HSE06 run on BiCl6Tl3 [P42/m] finished: calculated minimum vertical gap between the valence and conduction bands = 3.70 eV, calculated band gap including spin-orbit coupling = 2.86 eV, calculated smallest same-k valence-to-conduction gap with SOC = 2.97 eV
r2SCAN+U run on Ba2Cu2CmNbO8 [P4/mmm] finished: closest Nb–O contact distance = 1.96 Å, closest Cu–O contact distance = 1.99 Å, minimum Cm–O interatomic distance = 2.48 Å, closest Ba–O contact distance = 2.83 Å
r2SCAN run on ordered PdIn0.5Ga2.5 [Immm] finished: elastic stiffness C44 = 39.5 GPa, elastic stiffness C55 = 3.0 GPa, elastic stiffness C66 = 31.3 GPa
r2SCAN run on LaCo2B2N [I4/mmm] finished: La 5d contribution to N(EF) in states per eV per La atom = 0.21, La 4f contribution to N(EF) in states per eV per La atom = 0.027, Co 3d contribution to N(EF) in states per eV per Co atom = 0.30, B 2p contribution to N(EF) in states per eV per B atom = 0.098, N 2p contribution to N(EF) in states per eV per N atom = 0.055
r2SCAN run on Ta3Ti [P4/mmm] finished: elastic stiffness C11 = 248 GPa, elastic stiffness C12 = 114 GPa, elastic stiffness C13 = 136 GPa, elastic stiffness C33 = 226 GPa, elastic stiffness C44 = 59.2 GPa, elastic stiffness C66 = 34.9 GPa
r2SCAN run on Ba2Cu2NpS5 [C2/m], neptunium-237 Mössbauer spectra finished: Np isomer shift relative to NpAl2 = 3 mm/s
r2SCAN run on AgCu6Sn [P-6m2] finished: cell volume per atom = 13 A^3/atom
r2SCAN run on Ca3Y5S8 [R-3m] finished: reflectance trough wavelength = 450 nm, reflectivity at the dip wavelength = 3 %